PBEsol gives a single Ni atom adsorbed on the Ir(111) surface at a biaxial tensile strain of 1.5% (remark: the same calculation in r2SCAN+rVV10 missed its lab check on metal adatoms; functionals disagree on its spin) an adsorption energy relative to the free atom (negative = bound) of -4.709 eV.

RPBE predicts that a single Au adatom on Rh(100) (remark: the same calculation in r2SCAN+rVV10 missed its lab check on metal adatoms) has an adsorption energy relative to the free atom (negative = bound) of -2.812 eV.

PBEsol predicts that Au/W(100) (single adatom) (remark: the same calculation in r2SCAN+rVV10 missed its lab check on metal adatoms) has an adsorption energy relative to the free atom (negative = bound) of -4.567 eV.

PBEsol predicts that Co/Cu(110) (single adatom, 3% biaxial compression) (remark: the same calculation in r2SCAN+rVV10 missed its lab check on metal adatoms) has an adsorption energy relative to the free atom (negative = bound) of -4.136 eV.

PBEsol gives F/Mo(211) (single adatom) (remark: not checked against measurements) an adsorption energy relative to the free atom (negative = bound) of -5.993 eV.